Relaxed structures from a DFT study of an adlayer of atomic N on Ir(100)

They can include metastable forms and reference structures, such as a clean host or a free molecule. Learned potentials proposed many of the starting structures, and made any amorphous part.

A slab (Ir80N12), relaxed in rev-vdW-DF2 with the first 48 atoms held:
92
Lattice="10.9144 0 0 0 10.9144 0 0 0 22.5" pbc="T T F"
Ir 0 0 6
Ir 2.729 0 6
Ir 5.457 0 6
Ir 8.186 0 6
Ir 0 2.729 6
Ir 2.729 2.729 6
Ir 5.457 2.729 6
Ir 8.186 2.729 6
Ir 0 5.457 6
Ir 2.729 5.457 6
Ir 5.457 5.457 6
Ir 8.186 5.457 6
Ir 0 8.186 6
Ir 2.729 8.186 6
Ir 5.457 8.186 6
Ir 8.186 8.186 6
Ir 1.364 1.364 7.929
Ir 4.093 1.364 7.929
Ir 6.822 1.364 7.929
Ir 9.55 1.364 7.929
Ir 1.364 4.093 7.929
Ir 4.093 4.093 7.929
Ir 6.822 4.093 7.929
Ir 9.55 4.093 7.929
Ir 1.364 6.822 7.929
Ir 4.093 6.822 7.929
Ir 6.822 6.822 7.929
Ir 9.55 6.822 7.929
Ir 1.364 9.55 7.929
Ir 4.093 9.55 7.929
Ir 6.822 9.55 7.929
Ir 9.55 9.55 7.929
Ir 0 0 9.859
Ir 2.729 0 9.859
Ir 5.457 0 9.859
Ir 8.186 0 9.859
Ir 0 2.729 9.859
Ir 2.729 2.729 9.859
Ir 5.457 2.729 9.859
Ir 8.186 2.729 9.859
Ir 0 5.457 9.859
Ir 2.729 5.457 9.859
Ir 5.457 5.457 9.859
Ir 8.186 5.457 9.859
Ir 0 8.186 9.859
Ir 2.729 8.186 9.859
Ir 5.457 8.186 9.859
Ir 8.186 8.186 9.859
Ir 1.354 1.365 11.742
Ir 4.088 6.856 11.749
Ir 6.824 9.547 11.712
Ir 4.085 9.55 11.739
Ir 4.097 1.37 11.76
Ir 6.816 1.37 11.76
Ir 9.549 1.366 11.757
Ir 1.361 4.073 11.802
Ir 4.102 4.09 11.802
Ir 6.834 4.085 11.791
Ir 9.549 4.066 11.815
Ir 1.362 6.835 11.756
Ir 6.829 6.84 11.795
Ir 9.56 6.833 11.814
Ir 1.371 9.537 11.756
Ir 9.553 9.557 11.751
Ir 5.399 0.022 13.739
Ir 0.018 5.404 13.715
Ir 8.17 5.443 13.723
Ir 8.181 0.014 13.779
Ir 2.713 5.636 13.752
Ir 5.472 5.643 13.779
Ir 2.774 10.818 13.769
Ir 0.012 10.859 13.785
Ir 1.426 2.519 14.13
Ir 4.128 2.579 14.103
Ir 1.405 8.19 14.087
Ir 4.118 8.337 14.069
Ir 6.863 8.403 14.089
Ir 9.543 8.388 14.072
Ir 9.595 2.495 14.2
Ir 6.839 2.581 14.15
N 2.736 3.937 14.599
N 5.473 3.887 14.621
N 0.057 3.765 14.741
N 8.234 3.818 14.741
N 8.172 7.135 14.683
N 10.876 7.084 14.666
N 4.078 6.565 14.808
N 1.377 9.945 14.839
N 6.771 0.826 14.911
N 9.586 0.751 14.98
N 2.803 1.447 15.043
N 5.468 9.311 15.022

A slab (Ir80N12), relaxed in rev-vdW-DF2 with the first 48 atoms held:
92
Lattice="10.9144 0 0 0 10.9144 0 0 0 22.5" pbc="T T F"
Ir 0 0 6
Ir 2.729 0 6
Ir 5.457 0 6
Ir 8.186 0 6
Ir 0 2.729 6
Ir 2.729 2.729 6
Ir 5.457 2.729 6
Ir 8.186 2.729 6
Ir 0 5.457 6
Ir 2.729 5.457 6
Ir 5.457 5.457 6
Ir 8.186 5.457 6
Ir 0 8.186 6
Ir 2.729 8.186 6
Ir 5.457 8.186 6
Ir 8.186 8.186 6
Ir 1.364 1.364 7.929
Ir 4.093 1.364 7.929
Ir 6.822 1.364 7.929
Ir 9.55 1.364 7.929
Ir 1.364 4.093 7.929
Ir 4.093 4.093 7.929
Ir 6.822 4.093 7.929
Ir 9.55 4.093 7.929
Ir 1.364 6.822 7.929
Ir 4.093 6.822 7.929
Ir 6.822 6.822 7.929
Ir 9.55 6.822 7.929
Ir 1.364 9.55 7.929
Ir 4.093 9.55 7.929
Ir 6.822 9.55 7.929
Ir 9.55 9.55 7.929
Ir 0 0 9.859
Ir 2.729 0 9.859
Ir 5.457 0 9.859
Ir 8.186 0 9.859
Ir 0 2.729 9.859
Ir 2.729 2.729 9.859
Ir 5.457 2.729 9.859
Ir 8.186 2.729 9.859
Ir 0 5.457 9.859
Ir 2.729 5.457 9.859
Ir 5.457 5.457 9.859
Ir 8.186 5.457 9.859
Ir 0 8.186 9.859
Ir 2.729 8.186 9.859
Ir 5.457 8.186 9.859
Ir 8.186 8.186 9.859
Ir 9.553 1.35 11.739
Ir 6.827 1.377 11.749
Ir 6.816 4.099 11.737
Ir 6.82 6.813 11.741
Ir 6.803 9.54 11.741
Ir 1.345 1.36 11.764
Ir 4.102 1.377 11.824
Ir 1.36 4.095 11.752
Ir 4.107 4.095 11.811
Ir 9.586 4.082 11.774
Ir 1.362 6.829 11.765
Ir 4.098 6.811 11.806
Ir 9.566 6.819 11.811
Ir 1.325 9.56 11.767
Ir 4.087 9.555 11.79
Ir 9.542 9.55 11.796
Ir 8.055 0.018 13.744
Ir 2.641 2.715 13.746
Ir 8.216 2.706 13.679
Ir 8.064 5.481 13.719
Ir 2.605 8.179 13.739
Ir 8.093 8.163 13.661
Ir 2.578 0.038 13.753
Ir 2.711 5.473 13.765
Ir 10.767 1.41 14.08
Ir 0.013 4.105 14.128
Ir 0.119 6.811 14.124
Ir 5.696 6.883 14.065
Ir 10.898 9.582 14.138
Ir 5.651 1.332 14.155
Ir 5.684 4.066 14.161
Ir 5.695 9.551 14.182
N 4.26 0.02 14.631
N 4.357 2.707 14.607
N 4.426 5.482 14.598
N 4.369 8.188 14.579
N 9.721 8.131 14.704
N 9.708 5.459 14.783
N 9.726 0.044 14.88
N 1.033 2.639 14.933
N 7.453 3.985 14.918
N 1.745 9.555 14.863
N 1.268 5.463 15.03
N 6.724 10.912 15.201

A slab (Ir80N14), relaxed in rev-vdW-DF2 with the first 48 atoms held:
94
Lattice="10.9144 0 0 0 10.9144 0 0 0 22.5" pbc="T T F"
Ir 0 0 6
Ir 2.729 0 6
Ir 5.457 0 6
Ir 8.186 0 6
Ir 0 2.729 6
Ir 2.729 2.729 6
Ir 5.457 2.729 6
Ir 8.186 2.729 6
Ir 0 5.457 6
Ir 2.729 5.457 6
Ir 5.457 5.457 6
Ir 8.186 5.457 6
Ir 0 8.186 6
Ir 2.729 8.186 6
Ir 5.457 8.186 6
Ir 8.186 8.186 6
Ir 1.364 1.364 7.929
Ir 4.093 1.364 7.929
Ir 6.822 1.364 7.929
Ir 9.55 1.364 7.929
Ir 1.364 4.093 7.929
Ir 4.093 4.093 7.929
Ir 6.822 4.093 7.929
Ir 9.55 4.093 7.929
Ir 1.364 6.822 7.929
Ir 4.093 6.822 7.929
Ir 6.822 6.822 7.929
Ir 9.55 6.822 7.929
Ir 1.364 9.55 7.929
Ir 4.093 9.55 7.929
Ir 6.822 9.55 7.929
Ir 9.55 9.55 7.929
Ir 0 0 9.859
Ir 2.729 0 9.859
Ir 5.457 0 9.859
Ir 8.186 0 9.859
Ir 0 2.729 9.859
Ir 2.729 2.729 9.859
Ir 5.457 2.729 9.859
Ir 8.186 2.729 9.859
Ir 0 5.457 9.859
Ir 2.729 5.457 9.859
Ir 5.457 5.457 9.859
Ir 8.186 5.457 9.859
Ir 0 8.186 9.859
Ir 2.729 8.186 9.859
Ir 5.457 8.186 9.859
Ir 8.186 8.186 9.859
Ir 1.36 1.349 11.73
Ir 6.817 1.38 11.73
Ir 1.359 4.105 11.747
Ir 6.799 4.099 11.745
Ir 1.342 9.544 11.745
Ir 6.817 9.538 11.747
Ir 4.102 1.37 11.812
Ir 9.559 1.359 11.812
Ir 4.092 4.083 11.788
Ir 9.558 4.09 11.803
Ir 1.347 6.836 11.759
Ir 4.099 6.813 11.776
Ir 6.805 6.807 11.758
Ir 9.556 6.83 11.776
Ir 4.101 9.553 11.803
Ir 9.549 9.56 11.787
Ir 2.605 0.012 13.718
Ir 8.067 0.011 13.709
Ir 2.61 2.717 13.709
Ir 8.062 2.717 13.718
Ir 2.608 5.44 13.731
Ir 8.065 8.203 13.731
Ir 8.077 5.44 13.803
Ir 2.62 8.203 13.804
Ir 5.644 1.349 14.14
Ir 0.187 1.379 14.14
Ir 5.525 4.069 14.123
Ir 0.048 6.806 14.132
Ir 5.505 6.837 14.132
Ir 0.068 9.575 14.123
Ir 0.174 4.06 14.161
Ir 5.632 9.583 14.161
N 4.252 0.044 14.664
N 9.784 0.067 14.667
N 4.326 2.662 14.667
N 9.709 2.685 14.664
N 4.285 5.414 14.731
N 9.743 8.229 14.732
N 9.837 5.386 14.767
N 4.38 8.257 14.767
N 7.245 4.027 14.949
N 1.78 6.766 14.919
N 7.237 6.877 14.919
N 1.788 9.616 14.949
N 6.72 0.012 15.157
N 1.263 2.717 15.157

A slab (Ir80N14), relaxed in rev-vdW-DF2 with the first 48 atoms held:
94
Lattice="10.9144 0 0 0 10.9144 0 0 0 22.5" pbc="T T F"
Ir 0 0 6
Ir 2.729 0 6
Ir 5.457 0 6
Ir 8.186 0 6
Ir 0 2.729 6
Ir 2.729 2.729 6
Ir 5.457 2.729 6
Ir 8.186 2.729 6
Ir 0 5.457 6
Ir 2.729 5.457 6
Ir 5.457 5.457 6
Ir 8.186 5.457 6
Ir 0 8.186 6
Ir 2.729 8.186 6
Ir 5.457 8.186 6
Ir 8.186 8.186 6
Ir 1.364 1.364 7.929
Ir 4.093 1.364 7.929
Ir 6.822 1.364 7.929
Ir 9.55 1.364 7.929
Ir 1.364 4.093 7.929
Ir 4.093 4.093 7.929
Ir 6.822 4.093 7.929
Ir 9.55 4.093 7.929
Ir 1.364 6.822 7.929
Ir 4.093 6.822 7.929
Ir 6.822 6.822 7.929
Ir 9.55 6.822 7.929
Ir 1.364 9.55 7.929
Ir 4.093 9.55 7.929
Ir 6.822 9.55 7.929
Ir 9.55 9.55 7.929
Ir 0 0 9.859
Ir 2.729 0 9.859
Ir 5.457 0 9.859
Ir 8.186 0 9.859
Ir 0 2.729 9.859
Ir 2.729 2.729 9.859
Ir 5.457 2.729 9.859
Ir 8.186 2.729 9.859
Ir 0 5.457 9.859
Ir 2.729 5.457 9.859
Ir 5.457 5.457 9.859
Ir 8.186 5.457 9.859
Ir 0 8.186 9.859
Ir 2.729 8.186 9.859
Ir 5.457 8.186 9.859
Ir 8.186 8.186 9.859
Ir 6.818 1.382 11.744
Ir 9.547 1.351 11.743
Ir 9.553 4.088 11.737
Ir 6.808 9.531 11.741
Ir 1.341 1.365 11.754
Ir 4.099 1.368 11.797
Ir 1.355 4.09 11.762
Ir 4.101 4.095 11.783
Ir 6.803 4.105 11.753
Ir 1.347 6.822 11.78
Ir 4.091 6.821 11.772
Ir 6.798 6.816 11.754
Ir 9.557 6.83 11.768
Ir 1.338 9.555 11.768
Ir 4.09 9.55 11.804
Ir 9.546 9.556 11.779
Ir 8.028 0.014 13.708
Ir 8.21 2.713 13.678
Ir 8.068 8.204 13.739
Ir 2.6 0.029 13.792
Ir 2.635 2.718 13.794
Ir 2.631 5.437 13.819
Ir 8.082 5.457 13.795
Ir 2.6 8.209 13.799
Ir 5.657 1.34 14.15
Ir 10.768 1.446 14.059
Ir 5.636 4.043 14.148
Ir 10.777 4.06 14.059
Ir 5.562 6.825 14.14
Ir 10.866 6.816 14.147
Ir 10.863 9.6 14.129
Ir 5.655 9.581 14.161
N 4.287 0.009 14.683
N 4.38 2.677 14.671
N 4.366 5.419 14.704
N 4.375 8.238 14.677
N 9.677 0.079 14.817
N 1.581 1.401 14.837
N 1.599 4.061 14.82
N 9.699 8.24 14.841
N 7.395 3.932 14.939
N 9.76 5.414 14.929
N 1.694 6.817 14.902
N 1.681 9.582 14.916
N 7.276 6.88 14.974
N 6.725 0.011 15.19

A slab (Ir80N14), relaxed in rev-vdW-DF2 with the first 48 atoms held:
94
Lattice="10.9144 0 0 0 10.9144 0 0 0 22.5" pbc="T T F"
Ir 0 0 6
Ir 2.729 0 6
Ir 5.457 0 6
Ir 8.186 0 6
Ir 0 2.729 6
Ir 2.729 2.729 6
Ir 5.457 2.729 6
Ir 8.186 2.729 6
Ir 0 5.457 6
Ir 2.729 5.457 6
Ir 5.457 5.457 6
Ir 8.186 5.457 6
Ir 0 8.186 6
Ir 2.729 8.186 6
Ir 5.457 8.186 6
Ir 8.186 8.186 6
Ir 1.364 1.364 7.929
Ir 4.093 1.364 7.929
Ir 6.822 1.364 7.929
Ir 9.55 1.364 7.929
Ir 1.364 4.093 7.929
Ir 4.093 4.093 7.929
Ir 6.822 4.093 7.929
Ir 9.55 4.093 7.929
Ir 1.364 6.822 7.929
Ir 4.093 6.822 7.929
Ir 6.822 6.822 7.929
Ir 9.55 6.822 7.929
Ir 1.364 9.55 7.929
Ir 4.093 9.55 7.929
Ir 6.822 9.55 7.929
Ir 9.55 9.55 7.929
Ir 0 0 9.859
Ir 2.729 0 9.859
Ir 5.457 0 9.859
Ir 8.186 0 9.859
Ir 0 2.729 9.859
Ir 2.729 2.729 9.859
Ir 5.457 2.729 9.859
Ir 8.186 2.729 9.859
Ir 0 5.457 9.859
Ir 2.729 5.457 9.859
Ir 5.457 5.457 9.859
Ir 8.186 5.457 9.859
Ir 0 8.186 9.859
Ir 2.729 8.186 9.859
Ir 5.457 8.186 9.859
Ir 8.186 8.186 9.859
Ir 1.355 1.35 11.731
Ir 6.817 1.383 11.738
Ir 1.356 4.088 11.737
Ir 6.801 4.102 11.749
Ir 1.358 6.844 11.746
Ir 6.825 9.533 11.749
Ir 1.334 9.553 11.74
Ir 4.101 1.375 11.815
Ir 9.552 1.361 11.81
Ir 4.09 4.091 11.795
Ir 9.572 4.09 11.811
Ir 4.093 6.807 11.787
Ir 6.799 6.808 11.752
Ir 9.553 6.828 11.798
Ir 4.113 9.549 11.795
Ir 9.553 9.562 11.785
Ir 2.607 0.008 13.71
Ir 8.066 0.006 13.716
Ir 2.606 2.701 13.731
Ir 8.075 2.729 13.719
Ir 2.601 5.477 13.735
Ir 2.627 8.185 13.72
Ir 8.074 8.193 13.727
Ir 8.067 5.441 13.781
Ir 5.636 1.349 14.146
Ir 0.179 1.353 14.134
Ir 5.499 4.077 14.125
Ir 0.161 6.822 14.143
Ir 5.524 6.845 14.129
Ir 0.087 9.553 14.107
Ir 5.626 9.581 14.155
Ir 0.238 4.082 14.281
N 9.749 2.714 14.638
N 4.247 0.034 14.671
N 9.788 0.041 14.67
N 4.322 2.662 14.693
N 9.784 5.43 14.685
N 4.287 5.464 14.724
N 4.336 8.236 14.71
N 9.791 8.175 14.69
N 7.228 4.027 14.936
N 7.252 6.882 14.934
N 1.818 9.542 14.904
N 6.713 0.01 15.156
N 1.302 2.6 15.197
N 1.304 5.58 15.189

A slab (Ir80N16), relaxed in rev-vdW-DF2 with the first 48 atoms held:
96
Lattice="10.9144 0 0 0 10.9144 0 0 0 22.5" pbc="T T F"
Ir 0 0 6
Ir 2.729 0 6
Ir 5.457 0 6
Ir 8.186 0 6
Ir 0 2.729 6
Ir 2.729 2.729 6
Ir 5.457 2.729 6
Ir 8.186 2.729 6
Ir 0 5.457 6
Ir 2.729 5.457 6
Ir 5.457 5.457 6
Ir 8.186 5.457 6
Ir 0 8.186 6
Ir 2.729 8.186 6
Ir 5.457 8.186 6
Ir 8.186 8.186 6
Ir 1.364 1.364 7.929
Ir 4.093 1.364 7.929
Ir 6.822 1.364 7.929
Ir 9.55 1.364 7.929
Ir 1.364 4.093 7.929
Ir 4.093 4.093 7.929
Ir 6.822 4.093 7.929
Ir 9.55 4.093 7.929
Ir 1.364 6.822 7.929
Ir 4.093 6.822 7.929
Ir 6.822 6.822 7.929
Ir 9.55 6.822 7.929
Ir 1.364 9.55 7.929
Ir 4.093 9.55 7.929
Ir 6.822 9.55 7.929
Ir 9.55 9.55 7.929
Ir 0 0 9.859
Ir 2.729 0 9.859
Ir 5.457 0 9.859
Ir 8.186 0 9.859
Ir 0 2.729 9.859
Ir 2.729 2.729 9.859
Ir 5.457 2.729 9.859
Ir 8.186 2.729 9.859
Ir 0 5.457 9.859
Ir 2.729 5.457 9.859
Ir 5.457 5.457 9.859
Ir 8.186 5.457 9.859
Ir 0 8.186 9.859
Ir 2.729 8.186 9.859
Ir 5.457 8.186 9.859
Ir 8.186 8.186 9.859
Ir 1.353 1.365 11.752
Ir 4.093 1.364 11.771
Ir 6.81 1.365 11.751
Ir 9.55 1.364 11.771
Ir 1.353 4.093 11.751
Ir 4.093 4.092 11.771
Ir 6.81 4.093 11.751
Ir 9.551 4.093 11.77
Ir 1.353 6.822 11.751
Ir 4.093 6.821 11.771
Ir 6.81 6.822 11.751
Ir 9.55 6.821 11.771
Ir 4.093 9.55 11.771
Ir 9.551 9.55 11.771
Ir 1.353 9.55 11.751
Ir 6.81 9.55 11.751
Ir 2.59 0 13.777
Ir 8.046 -0.001 13.777
Ir 2.591 2.727 13.778
Ir 8.046 2.728 13.777
Ir 2.589 5.457 13.777
Ir 8.048 5.458 13.777
Ir 2.589 8.186 13.777
Ir 8.047 8.185 13.777
Ir 0.04 1.363 14.125
Ir 5.502 1.363 14.125
Ir 0.042 4.092 14.125
Ir 5.498 4.093 14.125
Ir 0.044 6.821 14.125
Ir 5.498 6.821 14.125
Ir 0.042 9.55 14.125
Ir 5.5 9.549 14.125
N 4.308 -0.001 14.788
N 4.308 2.727 14.787
N 9.764 2.729 14.79
N 4.307 5.457 14.79
N 9.765 5.457 14.788
N 4.307 8.186 14.789
N 9.765 8.185 14.788
N 9.764 10.913 14.79
N 1.751 1.363 14.977
N 7.212 1.363 14.979
N 1.752 4.092 14.977
N 7.209 4.093 14.976
N 1.754 6.821 14.979
N 7.209 6.821 14.977
N 7.211 9.549 14.978
N 1.753 9.55 14.977

A slab (Ir80N16), relaxed in rev-vdW-DF2 with the first 48 atoms held:
96
Lattice="10.9144 0 0 0 10.9144 0 0 0 22.5" pbc="T T F"
Ir 0 0 6
Ir 2.729 0 6
Ir 5.457 0 6
Ir 8.186 0 6
Ir 0 2.729 6
Ir 2.729 2.729 6
Ir 5.457 2.729 6
Ir 8.186 2.729 6
Ir 0 5.457 6
Ir 2.729 5.457 6
Ir 5.457 5.457 6
Ir 8.186 5.457 6
Ir 0 8.186 6
Ir 2.729 8.186 6
Ir 5.457 8.186 6
Ir 8.186 8.186 6
Ir 1.364 1.364 7.929
Ir 4.093 1.364 7.929
Ir 6.822 1.364 7.929
Ir 9.55 1.364 7.929
Ir 1.364 4.093 7.929
Ir 4.093 4.093 7.929
Ir 6.822 4.093 7.929
Ir 9.55 4.093 7.929
Ir 1.364 6.822 7.929
Ir 4.093 6.822 7.929
Ir 6.822 6.822 7.929
Ir 9.55 6.822 7.929
Ir 1.364 9.55 7.929
Ir 4.093 9.55 7.929
Ir 6.822 9.55 7.929
Ir 9.55 9.55 7.929
Ir 0 0 9.859
Ir 2.729 0 9.859
Ir 5.457 0 9.859
Ir 8.186 0 9.859
Ir 0 2.729 9.859
Ir 2.729 2.729 9.859
Ir 5.457 2.729 9.859
Ir 8.186 2.729 9.859
Ir 0 5.457 9.859
Ir 2.729 5.457 9.859
Ir 5.457 5.457 9.859
Ir 8.186 5.457 9.859
Ir 0 8.186 9.859
Ir 2.729 8.186 9.859
Ir 5.457 8.186 9.859
Ir 8.186 8.186 9.859
Ir 1.371 1.365 11.76
Ir 4.098 1.364 11.802
Ir 6.816 1.364 11.802
Ir 9.543 1.364 11.76
Ir 1.371 4.093 11.76
Ir 4.098 4.093 11.802
Ir 6.816 4.093 11.802
Ir 9.543 4.093 11.759
Ir 1.371 6.821 11.76
Ir 4.098 6.821 11.802
Ir 6.816 6.822 11.802
Ir 9.543 6.822 11.76
Ir 4.099 9.55 11.802
Ir 1.371 9.55 11.76
Ir 6.816 9.55 11.802
Ir 9.543 9.55 11.76
Ir 0.002 0 13.785
Ir 2.575 0 13.789
Ir 8.342 0 13.79
Ir 2.572 2.729 13.79
Ir 8.339 2.729 13.788
Ir 10.912 2.729 13.785
Ir 2.572 5.458 13.79
Ir 8.338 5.457 13.788
Ir 10.911 5.458 13.784
Ir 0.001 8.186 13.785
Ir 2.574 8.186 13.788
Ir 8.341 8.185 13.788
Ir 5.456 -0.001 13.929
Ir 5.458 2.728 13.929
Ir 5.459 5.457 13.929
Ir 5.457 8.185 13.93
N 4.014 0 15.003
N 6.9 0.002 15
N 4.014 2.73 15
N 6.9 2.731 15.003
N 4.014 5.458 14.998
N 6.9 5.459 15.005
N 4.014 8.186 15.002
N 6.901 8.188 15.001
N 1.318 -0.001 15.174
N 1.316 2.73 15.173
N 9.595 2.731 15.173
N 1.315 5.458 15.173
N 9.595 5.457 15.173
N 1.318 8.184 15.173
N 9.597 8.186 15.173
N 9.598 10.912 15.173
